rVV10 predicts that NaGeBiTe3 in P3m1 has a hole eff. mass (directional harmonic avg.) of 0.436 mₑ. PBEsol predicts that RbLi2AcBiSb in C2/m has a hole eff. mass (directional harmonic avg.) of 0.228 mₑ, a G_VRH of 18.61 GPa, an E_Hill of 44.27 GPa, a maximum zone-centre vibrational frequency of the computational cell of 346.1 cm-1, an excess enthalpy over a mechanical mixture of P-3m1 RbLi2AcBi2 and P-3m1 RbLi2AcSb2 of 0.818 meV atom⁻¹ and a Poisson's ratio ν_H in the Hill approximation of 0.190. HSE06 gives SnO2 in I41/amd (remark: doubtful) a hole eff. mass (directional harmonic avg.) of 3.220 mₑ. PBEsol predicts that monoclinic Tl2LaAcTe4 in P2/m has a hole eff. mass (directional harmonic avg.) of 0.246 mₑ, a G_VRH of 17.05 GPa, an E_Hill of 43.36 GPa, a maximum zone-centre vibrational frequency of the computational cell of 128.5 cm-1, a Poisson's ratio ν_H in the Hill approximation of 0.272 and a polycrystalline longitudinal sound velocity of 2.755 km s⁻¹.